Simulation summary

r²SCAN predicts that Mo2GaAgO8 (P-3m1, trigonal) has a r2SCAN gap without the coupling of 3.37 eV.

r²SCAN gives PdAg2SrF6 (P21/c, monoclinic) a r2SCAN gap without the coupling of 1.51 eV.